Simulation summary

PET-OMat-S (machine-learned potential) run on Pt8Ni (space group I4/mmm) finished: ΔEf = -0.03 eV per atom
SevenNet-0+D3(BJ) (machine-learned potential) run on carbon dioxide (space group P42/mnm) (remark: doubtful: it relaxed to a cell whose proportions differ from the given one's by over 8%) finished: ΔEf = -1.35 eV per atom